Crystal & Case & Functional & Remark & Eth (thermochemical, 0 K) [eV] \\
\hline
appearance of H⁺ from gaseous TaHCl4 under electron impact (co-products: TaCl4 + 2 e⁻) & - & PBE0-D3(BJ)//ωB97X-D3(BJ) & not checked against measurements & 16.03 \\
dissociative electron attachment to gas-phase WO2(OH) yielding O⁻ and WO(OH) & - & PBE0-D3(BJ)//ωB97X-D3(BJ) & not checked against measurements & 5.67 \\
the gas-phase dissociative electron attachment e⁻ + GeF4 → GeF3 + F⁻ & - & PBE0-D3(BJ)//ωB97X-D3(BJ) & not checked against measurements & 1.86 \\
gas-phase dissociative electron attachment e⁻ + SiF2(OtBu) → SiF2 + OtBu⁻ & - & PBE0-D3(BJ)//ωB97X-D3(BJ) & not checked against measurements & 1.30 \\
the gas-phase dissociative electron attachment e⁻ + SiF2Cl → SiF2 + Cl⁻ & - & r2SCAN-D4//ωB97X-D3(BJ) & not checked against measurements & -0.58 \\
dissociative electron attachment to gas-phase HOCH2CH2OH yielding H⁻ and HOCHCH2OH & parent molecule: ethylene glycol & B2GP-PLYP-D3(BJ)//ωB97X-D3(BJ) & not checked against measurements & 3.40 \\
reaction NbCl5(NH3)(g) + e⁻ → NbCl4(NH3)⁻(g) + Cl(g) & - & r2SCAN-D4//ωB97X-D3(BJ) & not checked against measurements & 1.09 \\
gas-phase dissociative electron attachment e⁻ + InMe2(acac) → InMe2⁻ + acac & acac: acetylacetonato & B2GP-PLYP-D3(BJ)//ωB97X-D3(BJ) & not checked against measurements & 3.00 \\
gas-phase ion-pair formation e⁻ + SiH2=NH → SiH2N⁺ (rearranged) + H⁻ + e⁻ & parent molecule: silanimine & CCSD(T)//ωB97X-D3(BJ) & not checked against measurements & 11.01 \\
gas-phase electron–GaF(NH2) collision process yielding the Ga(NH2)⁺ fragment ion, a neutral F atom and 2 free electrons & - & ωB97M-V//ωB97X-D3(BJ) & not checked against measurements & 11.93 \\
the gas-phase ion-pair formation e⁻ + SiMe3(Me-amd) → SiMe2(Me-amd)⁺ + CH3⁻ + e⁻ & Me-amd: N,N'-dimethylacetamidinato & ωB97M-V//ωB97X-D3(BJ) & not checked against measurements & 7.52 \\
ion-pair production in the gas phase (e + InH(OH) → In(OH)⁺ + H⁻ + e) & - & B2GP-PLYP-D3(BJ)//ωB97X-D3(BJ) & not checked against measurements & 9.37 \\